DFT results

When grain boundary diffusion of Zr along the Σ5 (310)[001] symmetric tilt grain boundary in fcc Cu is calculated with DFT (r2SCAN) (remark: this method missed its lab check; may depend on the cell's width), the sum of migration energy along [001] and any defect formation energy is 2.22 eV, the activation energy difference relative to bulk diffusion, along the easiest direction is 0.67 eV and the effective boundary activation energy with segregation, Qgb + E_seg, minus the bulk activation energy (lowest-Q direction) is -1.04 eV.

When an O atom (bonded to 3 In and 1 Ga at 2.12 to 2.34 Å) in amorphous indium gallium oxide with an atomic In:Ga ratio of 2:1 (sample 3, generated by quenching, no defect introduced) is calculated with HSE06 on r²SCAN geometries (remark: such values missed their lab check; a learned potential made the glass), the ¹⁷O quadrupole coupling constant (C_Q) is -1.36 MHz.